{"formula": "reaction Al(CH3)2Cl* → Al(CH3)Cl* + CH3* on Al-terminated θ-CuAl2(001) precovered with 2.2 Me-amd per nm²", "case": "1.83 nm² cell, Me-amd: N,N'-dimethylacetamidinate", "xc": "rev-vdW-DF2", "remark": "this method missed its lab check on clean surfaces' barriers; the layer has a lower arrangement that the search missed; the barrier may be too high, as the path starts above the reactants' lowest state; counts from the reactant's rearranged layer; the top may be too high, as its layer is in a higher form than the reactant's; the clean surface's cell may differ in width", "change in transition-state energy from the clean surface, with both energies relative to the gas [eV]": 0.49}
{"formula": "zircon-type HfSiO4", "case": "Y_Hf–v_O pair, charge 0, spin 1/2, about Cs symmetry, nucleus: O with 1 Si at 1.63 Å and 2 Hf at 2.11 to 2.31 Å, 3.29 Å from the atom with the most spin, mean of 2 alike", "xc": "HSE06", "remark": "this charge is never the stable one", "isotropic hyperfine interaction with the oxygen-17 nucleus [MHz]": -3.92, "electron–nuclear dipolar coupling constant T for ¹⁷O (A∥ = A_iso + 2T) [MHz]": -1.66, "integrated spin magnetization in the atom's Voronoi volume [electrons]": 0.019, "s-orbital spin population in the atom's PAW sphere [electrons]": 0.001, "Np↑ − Np↓ in the atom's PAW sphere [electrons]": 0.007}